Computed values

monoclinic AcHO2(100) slab (space group P2_1/m), 17.3 Å thick
functional: r2SCAN+D3(BJ)-ATM
remark: doubtful: it includes the strain energy of another functional's geometry
E_surf: 0.65 J m-2

orthorhombic La2OSe2 (space group Cmc2_1)
functional: GGA-PBEsol
remark: without LO-TO splitting
ω_max(Γ): 352 cm⁻¹

Ni2CuAl4 (space group R3m), (11-20) surface, 5.5 Å film
functional: vdW-DF2
workfunction: 4.62 eV

MgY5Sc4 (space group P4/mmm), (101) surface, 10.2 Å film
functional: LDA
density of states N(E) averaged over approximately EF ± 0.2 eV: 1.771 states/eV per atom

cubic GaRuMnTa (space group F-43m), neutral Mn vacancy defect, relative to the pure elements, supercell of 32 atoms
functional: r²SCAN
remark: doubtful
E_form: -0.13 eV

trigonal TaHfCN(11-20) slab (space group P3m1), 9.3 Å thick
functional: HSE
workfunction: 3.88 eV

monoclinic WBa2O3F4 (space group Cc), H-on-O substitution (site 2 of 3), substitution level 1/12
functional: r²SCAN
net μ_spin per cell: 1 Bohr magnetons
highest spin magnetic moment among all atomic sites: 0.372 Bohr magnetons

V3Mo2Rh (space group P4/mmm), (101) surface, 8.6 Å film
functional: HISS
theoretical bandgap energy: 0.00 eV

trigonal AlTi (space group P3m1), neutral Al on the Ti site (site 5 of 5), 40-atom simulation cell
functional: r²SCAN
mean outward displacement of first-shell atoms from the defect site: 0.005 angstrom
largest atomic shift in the host crystal: 0.036 angstrom

Hf2AgCu (space group P4mm), (110) surface, 7.0 Å film
functional: r2SCAN+SOC
density of states N(E) averaged over approximately EF ± 0.2 eV: 0.730 states/eV per atom

InGaSTe, sheet
functional: SOGGA
remark: doubtful
CBM depth below vacuum: 4.43 eV

hexagonal Zn6TaTi2(10-10) slab (space group P6/mmm), 18.9 Å thick
functional: PBEsol+DMFT
largest lasting magnetic moment of any d shell in the paramagnetic regime: 0.623 Bohr magnetons
largest instantaneous d-shell magnetic moment: 1.820 Bohr magnetons
effective mass enhancement: 1.360

hexagonal AuAgK2Te2(11-20) slab (space group P-6m2), 9.4 Å thick
functional: BEEF-vdW
remark: doubtful: it includes the strain energy of another functional's geometry
E_surf: 0.30 J m-2

Ti4CSb2, slab model of the (001) surface, thickness ≈ 14 Å, indices referred to the ordered cell, V substituted for the outermost Ti
functional: r²SCAN
workfunction: 4.07 eV

tetragonal GaAg2CaS4 (space group I-42m)
functional: HSE
remark: doubtful: it includes the strain energy of another functional's geometry
enthalpy of formation: -0.82 eV per atom

tetragonal Ba4PBiO(100) slab (space group I4mm), 5.1 Å thick
functional: r2SCAN+rVV10
ionization potential (IP): 2.02 eV

rhombohedral TiIn2CaO6 (space group R3), neutral Ca interstitial, 40-atom simulation cell
functional: HSE03
remark: doubtful: the moment doesn't fit the electron count, so bands are partly filled on this k-mesh
theoretical largest gap near EF: 2.881 eV
theoretical electronic gap between occupied and empty levels: 0.000 eV
net μ_spin per cell: 1.75 Bohr magnetons
highest spin magnetic moment among all atomic sites: 0.704 Bohr magnetons

tetragonal Sn2CdBeAs4 (space group I-42m)
functional: MACE-MPA-0 (machine-learned potential)
K0: 58 GPa

hexagonal Ta2Ti3Ge3 (space group P6_3/mcm), neutral Ti on the Ge site, relative to the pure elements, supercell of 32 atoms
functional: GGA-PBEsol
E_form: 2.41 eV

Pt2CuAl (space group P4/mmm), Cd substituting for Cu, 1 in 8
functional: PET-OMAD-S (machine-learned potential)
substitution energy E_sub: 0.57 eV

orthorhombic Sn3Pd2RhY2La(010) slab (space group Amm2), 12.9 Å thick
functional: HSE
theoretical bandgap energy: 0.00 eV

tetragonal AlHg2AgSe4(100) slab (space group I-42m), 9.0 Å thick
functional: HSE
ionization potential (IP): 6.46 eV

orthorhombic Ag2GeSbS4 (space group Pmn2_1), As-on-S substitution (site 2 of 3), substitution level 1/16
functional: r2SCAN+SOC
remark: doubtful: it includes the strain energy of another functional's geometry
substitution energy E_sub: 0.48 eV

orthorhombic In2ZnSc(001) slab (space group Cmcm), 9.9 Å thick
functional: HSE
workfunction: 3.93 eV

monoclinic AgCoY4(100) slab (space group C2/c), 4.1 Å thick
functional: r²SCAN
workfunction: 2.82 eV

orthorhombic AlSr (space group Cmcm), Sn-on-Al substitution (4-fold site), substitution level 1/16
functional: HSE
density of states N(E) averaged over approximately EF ± 0.4 eV: 0.606 states/eV per atom

tetragonal VTiGe(001) slab (space group I4/mmm), 6.9 Å thick
functional: v2-sregTM
density of states N(E) averaged over approximately EF ± 0.2 eV: 0.832 states/eV per atom

trigonal Cs3H2F (space group P-3m1), neutral H vacancy defect, relative to the pure elements, supercell of 24 atoms
functional: HSE
remark: doubtful: it includes the strain energy of another functional's geometry
E_form: 0.93 eV

rhombohedral PtSnHfSe6 (space group R3)
functional: optB88-vdW
remark: doubtful: it includes the strain energy of another functional's geometry
enthalpy of formation: -0.64 eV per atom

tetragonal Al3Zn4MgCa2 (space group P-4m2), neutral Ca on the Al site (5-fold site), 30-atom simulation cell
functional: HSE
density of states N(E) averaged over approximately EF ± 0.4 eV: 0.369 states/eV per atom

monoclinic Sn2Zn3MgO8 (space group C2/m), N-on-O substitution (next to 1 Mg, 2 Sn and 1 Zn), substitution level 1/16
functional: r²SCAN
substitution energy E_sub: 4.97 eV

AcCN2F (space group P21/m), neutral C interstitial, 40-atom cell
functional: r²SCAN
net μ_spin per cell: 2 Bohr magnetons
highest spin magnetic moment among all atomic sites: 0.295 Bohr magnetons